Simulation summary

r2SCAN meta-GGA predicts that Mn4FeCo2 (P4/nmm, #129) has a formation energy of -0.16 eV per atom.